Computed values

We ran optB88-vdW//r²SCAN+rVV10 on tricarbonyl(trimethylenemethane)ruthenium adsorbed on a full inhibitor layer of bis(dimethylamino)dimethylsilane (bound by SiMe2(NMe2)2 → SiC6H17N2* + ½ H2; 1.2 per nm²) on clean Pt(111) (surface cell area 1.67 nm²) (remark: not checked against measurements) and found that its molecular adsorption energy (negative if bound) is -1.62 eV.
We ran HSE06 on r²SCAN geometries on an H atom (neighbours In at 1.88 Å (which has 5 O), Ga at 1.95 Å (4 O); nearest O at 2.49 and 2.55 Å) at interstitial H (charge -1; as H on metal; nearest metals In at 1.9 Å, Ga at 2.0 Å, Zn at 2.6 Å, Ga at 3.1 Å and Zn at 3.4 Å) in InGaZnO$_{4}$ in the amorphous phase (remark: such values missed their lab check, which had only other elements; a learned potential made the glass; usually not the lowest form at this charge) and found that its NQCC C_Q for ²H is 0.035 MHz and its quadrupole asymmetry parameter η is 0.77.
We ran r²SCAN+rVV10 on polar orthorhombic (Pca21) Hf$_{0.5}$Zr$_{0.5}$O$_{2}$ with Dy on 18.8% of the cation sites and compensating vacancies on 4.69% of the O sites (fully relaxed, single Hf$_{13}$Zr$_{13}$Dy$_{6}$O$_{61}$ SQS) (remark: the polar phase is strongly distorted; a more distorted form of the stress-free polar phase is lower) and found that its ε$_{r}$^S (static, mean) is 26.6, its long-axis (a) static dielectric constant, strain-clamped is 22.1, its ε$_{b}$ at fixed strain (static) is 24.7 and its κ along the polar axis c (static, fixed strain) is 33.0.
We ran transition-state theory on optB88-vdW//r²SCAN+rVV10 on Si2Cl6 adsorbed on a full inhibitor layer of (dimethylamino)trimethylsilane (bound by SiMe3(NMe2) → SiC5H14N* + ½ H2; 2.0 per nm²), less one molecule per cell, on clean W(110) (1.48 nm² slab cell, gas phase at 10 Pa) (remark: not checked against measurements; its electronic state is in doubt; with estimated vibrations) and found that its log10 of the fractional coverage of physisorbed or chemisorbed intact molecules in equilibrium with the gas at 400 °C, not counting reactions is -6.0.
When the elementary step BH$_{2}$* + * → BH* + H* on Mo(111) is calculated with optB88-vdW//rev-vdW-DF2 (remark: the same calculation in rev-vdW-DF2 missed its lab check), the E$_{a}$ from the adsorbed reactant is 0.49 eV.
When a free-standing wurtzite (P6_3mc) AlN(10-10) slab with 4 cation layers (without adsorbed species) is calculated with r²SCAN+rVV10 (remark: not checked against measurements), the surface stress f along the 3.10 Å cell axis (f > 0 for tension) is -2.79 N/m, the diagonal component of the surface stress tensor perpendicular to the 3.10 Å lattice vector (tension taken as positive) is -1.08 N/m and the magnitude of the surface stress f$_{xy}$ (x along the 3.10 Å cell edge) is 0.00 N/m.
We ran r²SCAN+rVV10 with PBEsol's Born charges and ε∞ on anatase TiO2 with 4 Sc for Ti and 2 O vacancies in 8 formula units (lowest arrangement found, stress-free, space group C2/m, the ideal anatase cell's axes a ≤ b, single domain at 0 K and fixed strain) (remark: this method missed its lab check; the anatase cell is partly reconstructed) and found that its large-signal ε$_{r}$ (E ∥ c, ±1 MV/cm) is 17.3, its P$_{ind}$ along c (E = 1 MV/cm) is 1.45 μC/cm2 and its energy storage density at 1 MV/cm along c is 0.73 J/cm³.
We ran r²SCAN on a Zn atom (neighbours O at 1.93, 1.95, 2.00 and 2.09 Å; nearest metal Zn at 2.91 Å; 2.7 Å from the defect) at interstitial H (charge 0; as H on metal; nearest metals Zn at 1.6 Å, Zn at 1.7 Å, Ga at 2.6 Å, Zn at 2.7 Å and Zn at 2.9 Å) in amorphous Ga-Zn oxide (Ga:Zn = 1:2) (remark: a learned potential made the glass; the structure isn't a minimum in HSE06; this form is never the stable one in HSE06) and found that its atomic s spin population ρ$_{s}$ in the PAW sphere is -0.003 electrons, its p component of the local spin magnetization in the PAW sphere is -0.003 electrons and its net spin of d character in the atom's projector augmented-wave sphere is 0.009 electrons.
When a Si dangling bond (backed by three C) with added NH2 near the interface of SiO2 on the polar faces of 4H-SiC (depth 0.8 Å in the 4H-SiC, SiO$_{2}$ on Si-face (0001), interface 1) is calculated with HSE06 (remark: one site in one model; the site was built around H, so may be tight; a lower structure may be missing; the passivant also bonds to other atoms; not checked against measurements), the passivation reaction energy (negative if exothermic) exchanging atoms with N2 molecules and H2 molecules (Fermi level at mid-gap of 4H-SiC) is -1.79 eV and the passivation reaction energy (negative if exothermic) from NH3, releasing 1/2 H2 (Fermi level at mid-gap of 4H-SiC) is -0.68 eV.
When gaseous Ru(allyl)2(CO)2 is calculated with PBE0-D3(BJ), the min. d(Ru-C) (central atom–ligand) is 1.885 Å, the maximum Ru-C distance between the central atom and its ligands is 2.265 Å, the intrinsic atomic orbital charge on the central Ru is 0.67 e and the q$_{Bader}$(Ru), central atom is 0.76 e.
We ran HSE06-D3(BJ)//r²SCAN+rVV10 on the reaction C3H7O* + H2 → iPrOH + H* at a full inhibitor layer of isopropanol (bound by iPrOH + OH* → C3H7O* + H2O; 3.6 per nm²) on amorphous Al2O3 with 7.2 OH per nm² (1.11 nm² cell) (remark: r2SCAN+rVV10 missed its lab check on layers' densities and losses; one patch of a glass that a learned potential made; the slab has a lower form) and found that its E$_{a}$ from the adsorbed state is 1.58 eV, its apparent barrier (transition state vs. separated reactants) is 1.47 eV, its reaction energy before product desorption, relative to the separated reactants is 1.37 eV, its overall reaction energy, separated reactants to separated products is 2.30 eV and its ΔE$_{des}$ (gaseous product) is 0.93 eV.
When gaseous SiCl3(OSiMe3)⁻ (doublet, anion of: trichloro(trimethylsiloxy)silane) is calculated with ωB97X-D3(BJ), the min. Si-Cl distance (centre to ligand) is 2.127 Å, the longest centre–ligand distance r$_{max}$(Si–Cl) is 2.308 Å, the distance from the silicon centre to a ligand oxygen atom is 1.645 Å, the smallest Cl-Si-Cl angle (at the central atom) is 97 degrees, the largest Cl-Si-Cl angle (at the central atom) is 157 degrees and the smallest Cl-Si-O angle (at the central atom) is 96 degrees.
When Rh(C2H4)2Cp adsorbed on Rh(111) precovered with 1.3 (Cp) per nm² (supercell area of 1.57 nm²) is calculated with rev-vdW-DF2 (remark: this method missed its lab check on clean surfaces), the formation energy (against Rh(C2H4)2Cp(g)) is -1.09 eV and the coverage-induced change in adsorption energy from the clean surface (positive if weaker) is 0.32 eV.
When one impact of a neutral 25 eV Ar atom on rearranged form of amorphous SiO2 with F (incident along the normal, on a line that passes 0.81 Å from F at the top and 1.47 Å from Si 1.3 Å below the top, slab at 0 K, depths below the host's highest atom, negative above it) is calculated with r²SCAN molecular dynamics (remark: the total energy wasn't well conserved; one trajectory, not a mean; a learned potential made the glass), the E$_{k}$(projectile) at t = 1.2 fs is 25.01 eV, the E$_{k}$(projectile) at t = 7.1 fs is 24.86 eV, the E$_{k}$(projectile) at t = 13.1 fs is 23.25 eV, the E$_{k}$(projectile) at t = 19.6 fs is 15.26 eV, the E$_{k}$(projectile) at t = 21.1 fs is 13.17 eV and the E$_{k}$(projectile) at t = 27.9 fs is 9.76 eV.
When a pair of neutral Zr and La atoms in vacuum (lowest state identified, atoms colliding head-on, vs. initial relative kinetic energy) is calculated with scalar-relativistic PBE0 (remark: not checked against measurements), the distance of closest approach at 1000 eV is 0.706 Å and the distance of closest approach at 3000 eV is 0.507 Å.
We ran r²SCAN on the (111) intrinsic stacking fault in cubic cadmium(II) telluride [F-43m] (biaxially compressed by 2% in the plane) and found that its dilatation normal to the fault plane is 0.013 Å and its electron potential-energy step across the fault, towards the cation face is 0.003 eV.
We ran HSE06 on r²SCAN+rVV10 geometries on Gd/Sc co-doped HfO$_{2}$ (3.12/3.12 cat.%, antipolar o-phase, Pbca) with 1.56% of its O sites vacant for charge balance (fully relaxed, single Hf$_{30}$GdScO$_{63}$ SQS) (remark: not checked against measurements) and found that its energy difference from the polar Pca2_1 phase, E − E(Pca2_1) is -10.1 meV per formula unit.
When a surface O atom (bonded to C of the adsorbate; 3.5 Å above the adsorbate-free surface's top heavy atom) beside reacted CF2 (split into CO (with O from the slab, on Mg) and 2 × F (on Mg)) on pristine MgO (100) facet (adsorbate coverage of 0.71 per nm²) is calculated with PBEsol ΔSCF on r²SCAN+rVV10 geometries (remark: its lab check passed, but had no case like this; other products may be lower; less sure, as electrons probably drifted into a level that the hole pulls down), the O 1s XPS binding energy referred to the vacuum level of the surface before adsorption and calibrated to a single measured peak is 538.90 eV and the O 1s chemical shift referenced to the substrate's own O 1s line is 4.86 eV.
When interstitial C in monoclinic HfO2 [P21/c] (net spin 1 μB at charge -3 and 0 μB at charge -4, in a metastable form at charge -4) is calculated with DD-r²SCAN (remark: one charge is never the lowest (negative U); the same atoms are lower as another defect), the transition level (3-/4-) above E$_{v}$ is 5.03 eV and the transition level (3-/4-) below E$_{c}$ is 1.55 eV.
We ran RPBE ΔSCF on r²SCAN+rVV10 geometries on an F atom (in F5W; bonded to W, and to Ru of the surface; F-W 2.04 Å, F-surface Ru 2.27 Å; one of 2 alike) of the adsorbed product of the step WF6 → WF5* + F* on clean Ru(0001) (adsorbate coverage of 0.99 per nm²) (remark: not checked against measurements; the product may have lower forms) and found that its chemical shift of the fluorine 1s binding energy relative to fluorine bonded to tungsten in WF$_{6}$ vapour, corrected by adding the work function of the adsorbate-free surface is -4.66 eV.
We ran r²SCAN+rVV10 on AlMe2Cl adsorbed on bare β-Si3N4(10-10) (coverage 0.76 per nm², reacted: split into AlCH3 (on N), CH3 (on Si) and Cl (on Si), 1 Al-C and 1 Al-Cl bonds opened) and found that its net Bader charge on the adsorbate's original atoms is 0.20 e and its vacuum level shift ΔE$_{vac}$ due to adsorption is -0.54 eV.
We ran r²SCAN on the metal atom (of those within 4 Å) whose 1s level changes most at interstitial H (charge +1) in a-In–Ga–Zn–O with cation ratio In:Ga:Zn = 3:2:1 (remark: such values missed their lab check; a learned potential made the glass) and found that its absolute ⁷¹Ga C_Q (mean of 4 sites where that metal is Ga) is 19.2 MHz, its minimum absolute ⁷¹Ga quadrupolar coupling constant C_Q among 4 sites where that atom is Ga is 14.0 MHz, its maximum magnitude of C_Q(⁷¹Ga) over 4 such Ga sites is 28.8 MHz and its 1σ spread in the absolute ⁷¹Ga quadrupole coupling constant C_Q across 4 sites where the atom is Ga is 6.6 MHz.
When the aqueous HF + H$_{3}$PO$_{4}$ etch step that breaks the Si-O bond of the SiO$_{2}$ model cluster SiF$_{3}$-OSi(OH)$_{3}$ (reactants plus 3 explicit H2O, preformed etchant complex conc. 1 M, associative mechanism) is calculated with ωB97M-V/SMD//B3LYP-D4 (remark: this method missed its lab check), the IM3 adduct electronic energy (vs. free reactants) is -73.1 kJ/mol, the relative electronic energy of the H-transfer transition state TS4 (separated reactants as zero) is -56.8 kJ/mol, the electronic energy of INT4 (adduct) relative to the separated reactants is -61.4 kJ/mol, the E$_{el}$(TS5, Si–O cleavage) − E$_{el}$(separated reactants) is -57.6 kJ/mol and the product complex (PC) electronic energy relative to infinitely separated reactants is -66.0 kJ/mol.
We ran ωB97M-V/C-PCM//B3LYP-D4 on the aqueous reaction H2O2 + InCl2(NH2)(H2O) → InCl2(ONH2)(H2O) + H2O (undissociated molecules at 1 mol/L in pure water, no explicit solvent) (remark: checked against only a few measurements) and found that its reaction free energy at 25 °C is -71.9 kJ/mol.